According to r²SCAN with independent particles and r²SCAN's gap, where absorption reaches 1 per μm, Na$_{5}$As$_{2}$H (space group P4mm) has a photon energy at which absorption reaches 1 per μm of 0.95 eV.
At the r²SCAN+rVV10 level, calcium zirconium borate (space group R$\bar{3}$) shows a formation energy of -3.21 eV per atom.
At the r²SCAN level, HgCd$_{3}$Te$_{4}$ (space group I$\bar{4}$2m) shows a formation energy of -0.34 eV per atom.
According to rev-vdW-DF2, Na$_{3}$HO (space group R$\bar{3}$m) has a net magnetic moment of 0.00 μB per atom.